DFT results

r²SCAN + T-matrix and Boltzmann transport predicts that C on Al's site in alpha-Al2O3 (space group R-3c) (neutral, 1 unpaired electron, C relaxed off the site, 1e20 defects/cm³) (remark: this method missed its lab check; leaves out scattering by the defect's spin or reorientation) has a lattice thermal conductivity at 300 K (perpendicular to c) of 33.0 W/(m K) and a lattice thermal conductivity at 300 K (along c) of 33.7 W/(m K).
r2SCAN gives a metal with a share of the trapped electrons at an O vacancy holding one H (charge -1; with two electrons trapped on metals) in a-In–Ga–Zn–O with cation ratio In:Ga:Zn = 3:2:1 (remark: such values missed their lab check, which had only other elements; a learned potential made the glass; most sites may ionize in a larger cell; some sites include a lasting rearrangement of the glass; most sites are probably less stable than at charge +1) a size of the quadrupole coupling C_Q of ¹¹⁵In (mean over 9 sites where that is In) of 267 MHz, a size of the quadrupole coupling C_Q of ¹¹⁵In (lowest of 9 sites where that is In) of 134 MHz, a size of the quadrupole coupling C_Q of ¹¹⁵In (highest of 9 sites where that is In) of 422 MHz and a scatter (1σ) of the size of the quadrupole coupling C_Q of ¹¹⁵In (over 9 sites where that is In) of 98 MHz.
CCSD(T)//PBE0-D3(BJ) predicts that the gas-phase reaction Al(Me-amd)I2 → Al(CH3)I2 + CH3NCNCH3 (Me-amd: N,N'-dimethylacetamidinate) (remark: the same calculation in ωB97M-V missed its lab check on main-group barriers; the saddle lies below the separated products; a bond opens before this saddle, over an unknown barrier) has an activation enthalpy at 298 K (one step) of 257.4 kJ/mol.
r²SCAN+rVV10 gives a polar tetragonal (P4mm) PbTiO3(001) slab between the (001) faces of two short-circuited platinum electrodes (17 cation planes thick, ending in TiO2, fcc Pt strained to fit the film, abrupt single-domain model, with Hf in place of all the outermost cations at its top interface, polarized away from the top interface, planes counted from the interface that the polarization points away from) (remark: not checked against measurements) a mean cation Bader charge in cation plane 13 of 2.29 e, a mean cation Bader charge in cation plane 14 of 1.43 e, a mean cation Bader charge in cation plane 15 of 2.28 e, a mean cation Bader charge in cation plane 16 of 1.43 e and a mean cation Bader charge in cation plane 17 of 2.12 e.
r2SCAN predicts that an O atom (bonded to 1 In, 1 Ga and 1 Zn; 2.97 Å from the defect) at an O vacancy holding one H (charge +1; as H on metal; the missing O was bonded to 1 Ga and 3 Zn; nearest metals Zn at 1.7 Å, Zn at 1.9 Å, Zn at 2.1 Å, Ga at 2.7 Å and In at 3.5 Å) in a-In–Ga–Zn–O with cation ratio In:Ga:Zn = 1:2:1 (remark: not checked against measurements; a learned potential made the glass; without the cell's charged background, about 0.2 eV higher per unit of positive charge; with the core hole its sign may differ) has an initial-state O 1s binding-energy shift (relative to its element's mean in the defect-free film) of 0.20 eV and an initial-state O 1s binding-energy shift (relative to the same atom without the defect) of 0.07 eV.
r²SCAN+rVV10//rev-vdW-DF2 gives Al(Me-amd)(CH3) adsorbed on Al/Ni-terminated NiAl(110) (Me-amd: N,N'-dimethylacetamidinate) (remark: the same calculation in rev-vdW-DF2 missed its lab check) a formation energy (against Al(s), CH4(g), NH3(g) and H2(g)) of 2.96 eV.
rev-vdW-DF2//r²SCAN+rVV10 gives the reaction O-HfCl3* + NH3 → O-HfCl2(NH2)* + HCl (co-reactant's ligand exchange; following O-H* + HfCl4 → O-HfCl3* + HCl; the grafted Hf is bonded to one O and one OH of the surface) on low-cristobalite SiO2(101) with 4.9 single silanol groups per square nanometre (1.63 nm² supercell) (remark: not checked against measurements) an adsorption energy before reaction (negative if bound) of -1.15 eV, a reaction energy (from the separated reactants to the separated products) of 0.84 eV, a reaction energy (from the separated reactants to the separated products, at the best site found) of 0.77 eV, a reaction energy (from the separated reactants to the adsorbed products, before desorption) of 0.52 eV and a desorption energy of the gaseous product of 0.32 eV.
PBEsol on rescaled RPBE geometries gives O trapped at a vacancy in Co (space group Fm-3m) (ferromagnetic, O next to 5 Co, including the vacancy's formation, O taken from H2O with release of H2) (remark: not checked against measurements) a solution energy (without zero-point energy) of 3.18 eV and a solution energy (with zero-point energy from RPBE) of 2.96 eV.
transition-state theory on optB88-vdW//r²SCAN+rVV10 predicts that TaCl5 adsorbed on a full inhibitor layer of (dimethylamino)trimethylsilane (bound by SiMe3(NMe2) → SiC5H14N* + ½ H2; 2.0 per nm²), less one molecule per cell, on clean (110) facet of Mo (supercell area 1.54 nm², p_gas = 10 Pa) (remark: not checked against measurements; with estimated vibrations) has a log10 of the equilibrium fractional coverage by the intact molecule, ignoring reactions (400 °C) of 0.0.
B2GP-PLYP-D3(BJ)//ωB97X-D3(BJ) gives dissociative electron ionisation of an isolated HfCl3 molecule giving neutral HfCl2, Cl⁺ and 2 outgoing electrons (remark: not checked against measurements; spin-contaminated) a thermochemical threshold energy at 0 K of 18.10 eV.
HSE06 ΔSCF on r²SCAN geometries gives an O atom (neighbours Ga at 1.81 Å (which has 4 O), Ga at 1.86 Å (5 O), Ga at 2.29 Å (4 O); 2.44 Å from the defect) at interstitial H (charge -1; as H on metal; nearest metals Zn at 1.7 Å, Ga at 1.7 Å, Zn at 3.1 Å, Ga at 3.2 Å and Zn at 3.2 Å) in amorphous Ga-Zn oxide (Ga:Zn = 5:1) (remark: not checked against measurements; a learned potential made the glass; usually not the lowest form at this charge; includes a lasting rearrangement of the glass; without the cell's charged background, about 0.2 eV higher per unit of positive charge) a core-level O 1s binding-energy shift (relative to its element's mean in the defect-free film) of -0.56 eV.
r2SCAN gives phosphorus-doped SiGe (F-43m) with a dopant concentration of 8.7×10²⁰ atoms/cm³ (3.7% of the germanium replaced) (ordered alloy, periodically repeated neutral dopants, lattice constants fixed at the undoped r2SCAN values, no SOC) (remark: the same calculation in HSE06 missed its lab check) an optical effective mass of the electrons of 0.387 m_e and a unscreened plasma energy of 1.76 eV.
PBE0-D3(BJ)//ωB97X-D3(BJ) gives the gas-phase dissociative electron attachment e⁻ + Co(CO)2(NO) → Co(CO)2 + NO⁻ (remark: not checked against measurements; the double hybrid and the other functionals disagree) a thermochemical threshold energy at 0 K of 1.60 eV.
r²SCAN+rVV10 gives the reaction [C6H4N3]* + MoO2Cl2 → Cl* + [C6H4N3]MoO2Cl at a full inhibitor layer of benzotriazole (bound by benzotriazole + NH2* → C6H4N3* + NH3; 3.4 per nm²) on amorphous Si3N4 surface with 4.3 NH2 nm⁻² and 4.3 NH nm⁻² (surface cell area 1.16 nm²) (remark: an unconfirmed saddle; one patch of a glass that a learned potential made; the slab has a lower form) a reacting Mo-N distance at the transition state of 3.01 Å, a reacting Cl-Si distance at the transition state of 2.20 Å, a reacting Mo-Cl distance at the transition state of 2.78 Å and a reacting N-Si distance at the transition state of 2.63 Å.
rev-vdW-DF2 gives Br2 adsorbed on bare W(110) (coverage 0.88 per nm², reacted: split into 2 × Br (on W), 1 Br-Br bond opened) (remark: the same calculation in r2SCAN+rVV10 missed its lab check) a reactive adsorption energy from the gas (negative if exothermic) of -5.34 eV.
ωB97M-V//PBE0-D3(BJ) gives the gas-phase reaction GeH3(SH) → GeH2 + H2S (remark: not checked against measurements) a reaction enthalpy at 298 K of 178.6 kJ/mol, a Gibbs energy of reaction at 298 K and 1 bar of 137 kJ/mol, a Gibbs energy of reaction at 500 K and 1 bar of 109 kJ/mol and a Gibbs energy of reaction at 700 K and 1 bar of 82 kJ/mol.
r²SCAN+rVV10//rev-vdW-DF2 gives SiCHCH2(ads) → CH2CH(ads) + Si(ads) on Al-terminated θ-phase CuAl2(001) (remark: not checked against measurements) a reaction energy (each species adsorbed separately) of -0.97 eV.
DD-r²SCAN predicts that F on O's site next to a vacancy of O in monoclinic HfO2 (space group P21/c) (in its lowest form at each charge) (remark: the pair may not be bound; not checked against measurements) has a transition level above valence band (+3/+2) of 3.87 eV, a pressure coefficient of the transition level's height above the valence band (+3/+2) of -11 meV/GPa and a pressure coefficient of the transition level's depth below the conduction band (+3/+2) of 19 meV/GPa.
PBEsol (partly with r²SCAN force constants) + Boltzmann transport (3- and 4-phonon scattering) gives zinc-blende BAs (remark: only informally compared with measurements) a lattice thermal conductivity at 300 K (isotopically pure) of 1450 W/(m K).
r²SCAN+rVV10 predicts that Mo adatom on a free-standing 1T-TiS2 monolayer with a nearest-neighbour S divacancy across the layer, one vacancy in the top and one in the bottom face (remark: not checked against measurements; the empty opening is metastable; assumes that the spin changes freely; a lower state that displaces an atom of the sheet isn't counted) has a barrier to pass through the sheet from its deepest site of 1.39 eV.
r2SCAN gives V_Al-V_Hf divacancy in Al3Hf (space group #139) (D0_22 structure) (remark: not checked against measurements) a binding energy (positive if they attract) (Al vacancy and Hf vacancy) of 0.40 eV.
LAK on r²SCAN geometries predicts that SiC (polytype 4H, P63mc) with 3.8×10²⁰ cm⁻³ of B impurities at 0.781% occupancy of the C sublattice (neutral dopant in a periodic supercell, quasi-cubic site with 4 Si neighbors, undoped r2SCAN lattice parameters, 3m site symmetry, without SOC) (remark: not checked against measurements; another form is close in energy, and other methods may prefer it; its carriers are neither clearly free nor bound; the valence band edge is ill-defined) has a shift on doping of the lowest level into which the valence band edge splits (majority spin) of -0.093 eV, a spectral weight of the lowest level into which the valence band edge splits (majority spin) of 42 %, a shift on doping of the second-lowest level into which the valence band edge splits (majority spin) of 0.155 eV and a spectral weight of the second-lowest level into which the valence band edge splits (majority spin) of 53 %.
PBEsol on rescaled r²SCAN geometries predicts that a free-standing [100] NW (diameter 0.75 nm) of TiSi2 (space group #70) (a < b < c setting, 15 atoms per wire unit cell, composition Ti5Si10) (remark: this method missed its lab check on elements' work functions; partly reconstructed from the ideal cut) has a work function of 4.39 eV.
r²SCAN-D4//ωB97X-D3(BJ) predicts that CrH(g) + e⁻ → Cr⁻(g) + H(g) (remark: not checked against measurements) has a thermochemical threshold energy at 0 K of 1.82 eV.